BaCrSe2F (space group P21/m, #11) was studied in r²SCAN, where its Vzz(Ba) equals 7.70 ×10²¹ V/m², its ηQ(Ba) equals 0.11, its unsigned quadrupole coupling constant (QCC) of Ba equals 43.9 MHz, its highest nuclear quadrupole resonance frequency of barium equals 22.0 MHz, its Vzz(Cr) equals -1.82 ×10²¹ V/m² and its ηQ(Cr) equals 0.49.

Within r²SCAN+rVV10, BaAgSe2 (space group P4/mmm) is found to have a Vzz(Se) of 36.6 ×10²¹ V/m² and a ηQ(Se) of 0.03.

Within r²SCAN, intermetallic CaCuSn2 (space group Cmcm, #63) is found to have a Vzz(Ca) of -0.24 ×10²¹ V/m², a ηQ(Ca) of 0.39, an unsigned quadrupole coupling constant (QCC) of Ca of 0.238 MHz, a highest nuclear quadrupole resonance frequency of calcium of 0.050 MHz, a Vzz(Cu) of 0.75 ×10²¹ V/m² and a ηQ(Cu) of 0.23.

VOF3 (space group P21/c, #14) was studied in r²SCAN+rVV10, where its Vzz(V) equals -4.01 ×10²¹ V/m², its ηQ(V) equals 0.77, its unsigned quadrupole coupling constant (QCC) of V equals 5.04 MHz, its highest nuclear quadrupole resonance frequency of vanadium equals 1.01 MHz, its Vzz(O) equals -2.30 ×10²¹ V/m² and its ηQ(O) equals 0.82.